Calculated properties

When the band of the umbrella of CH3 bonded to N (4 modes per cell) at the reacting site after the step O-H* + SiMe2(NMe2)2 → O-SiMe(NMe2)2* + CH4 on (101) surface of α-cristobalite SiO2 with 4.9 Q³ silanols/nm² (1.6 nm² surface cell) is calculated with PBEsol (remark: not checked against measurements; the product may have lower forms; rough, from few k-points), the infrared intensity (per cell, summed over both in-plane directions) is 11 km/mol.
When the band of the antisymmetric deformation of CH3 bonded to N (the higher in wavenumber of 2 such; 3 modes per cell) at the reacting site after the step O-H* + Hf(NEtMe)4 → O-Hf(NEtMe)3* + HNEtMe on Si(100)-(2×1), with one OH and one H on each dimer, and every OH on the same side of the row (1.2 nm² cell) is calculated with PBEsol (remark: not checked against measurements; the product may have lower forms; rough, from few k-points), the infrared intensity (per cell, summed over both in-plane directions) is 30 km/mol.
We ran rev-vdW-DF2 on the band of the less bonded N-H stretch of hydrogen-bonded NH2 bonded to Si (one mode per cell) at the reacting site after the step N-H* + Hf(NMe2)4 → N-Hf(NMe2)3* + HNMe2 on (0001) surface of β-Si3N4 bearing 6.0 NH2 and 6.0 NH per square nanometer (1.5 nm² surface cell) (remark: not checked against measurements; the product may have lower forms) and found that its infrared intensity (per cell, field normal to the surface) is 16 km/mol.